First-principles data

Crystal & Space group & Case & Theory & Formation energy [eV/atom] \\
\hline
monoclinic TaSnSe$_{4}$ & C2/m & 2D sheet, layer number N = 1 & r2SCAN+D3(BJ) & -0.55 \\